First-principles data

compound; case; method; shortest N–Ru bond length to the surface [Å]; longest N–Ru bond length to the surface [Å]; vertical distance above the highest heavy atom of the adsorbate-free surface [Å]
Ru(0001)-(2×2) with 0.25 ML of O in hcp sites; N atom (bonded to 3 Ru of the surface) of adsorbed atomic N, surface coverage 0.99 nm⁻²; r²SCAN+rVV10; 1.87; 1.94; 0.0